Simulation summary

crystal & symmetry & case & theory & result \\
\hline
YCoAl5 & P4/mmm & spin-orbit: if heavy & r²SCAN & 300 K resistivity of 8-nm-wide square nanowires from r2SCAN, corrected for spin-orbit interaction where applicable 20.4 μΩ-cm \\
tetragonal ordered Cd₀.₂Zn₀.₈O & I4̄, tetragonal & - & r²SCAN & mean atomic volume 13 Å3/atom \\
orthorhombic scandium titanium oxide Sc₂TiO₅ & Cmc2₁, orthorhombic & - & r²SCAN & hydrostatic piezoelectric strain constant 0.2 pC/N; lowest principal piezoelectric d coefficient (E ∥ polar axis) -0.1 pC/N; largest shear piezoelectric strain constant 2.3 pC/N; maximum thickness-shear electromechanical coupling coefficient k² 0.4 % \\
monoclinic ScSbTe₂I₂ & C2/m, monoclinic & carriers: electrons & HSE06 & min[E_CB2(k) − E_CB1(k)] for k near the CBM (HSE06, up to 5 eV) 0.32 eV; limited electron m*_DOS (HSE06) 0.64 m_e \\
GdZnPO & R-3m & - & r²SCAN & calculated density 6.59 g/cm^3; formation energy with respect to competing phases -77 meV/atom \\
tetragonal beryllium platinum sulfide BePt₃S₄ & P4₂/mmc, tetragonal & - & r²SCAN & calculated density 8.48 g/cm^3; formation energy with respect to competing phases 21 meV/atom \\
tetragonal mercury beryllium telluride HgBeTe₂ & I4̄2d, tetragonal & temperature: 300 & Boltzmann equation in r2SCAN+rVV10 & direction-averaged lattice thermal conductivity κ_L at 300 K from dispersion-corrected r2SCAN 1.72 W m⁻¹ K⁻¹; 300 K lattice thermal conductivity (LTC) in the lowest-κ direction from r2SCAN Boltzmann transport calculations 1.60 W m⁻¹ K⁻¹; highest-to-lowest directional ratio of lattice thermal conductivity κ_l at 300 K obtained by solving the BTE with r2SCAN force constants 1.11; mean relative spectral width of the phonon modes at 300 K from Boltzmann transport theory at the r²SCAN level 2.40 %; off-diagonal share of the lattice thermal conductivity at 300 K from r2SCAN Boltzmann transport 5.00 % \\
YbTe & Fm-3m & (100) surface & r2SCAN+rVV10 & work function 2.9 eV \\
rhombohedral Sr₂Al₂TiGeO₆(BO₃)₂ & R3̄, rhombohedral & - & r²SCAN & modulus of rigidity (G) 55 GPa; tensile modulus 143 GPa \\
MgSi(BO3)2 & R-3 & - & r²SCAN & modulus of rigidity (G) 119 GPa; tensile modulus 293 GPa \\
Mg4MnO5 & I4/m & temperature: 300 & Boltzmann equation in r2SCAN+U & mean relative phonon linewidth at 300 K (BTE, r2SCAN+U) 1.18 %; wave-like tunneling fraction of the lattice thermal conductivity at 300 K from the Boltzmann transport equation with r2SCAN+U 3.21 % \\
RhPdBe2 & Fm-3m & (110) surface & PBEsol & work function 5.0 eV \\